Cu2TlSe2O10 (C2/m) (-1.5% biaxial strain in the (001) plane) was studied in SevenNet-0 (machine-learned potential) (remark: doubtful: it relaxed to a cell whose proportions differ from the given one's by over 8%), where its volume equals 16.8 Å^3/atom. Sb2PI (P3m1) (at 6 GPa) was studied in r²SCAN+D3(BJ), where its near-Fermi-level density of states (DOS, window half-width ≈ 0.4 eV) equals 0.363 states/eV per atom. Within PBE+D3, ordered Cd0.2Zn0.8Se (I-4m2) (remark: doubtful: it includes the strain energy of another functional's geometry) is found to have a formation energy per atom of -0.68 eV atom⁻¹. MnRuAs (P-62m) (at 4.5 GPa) was studied in PBEsol, where its relative volume variation equals -2.261 %.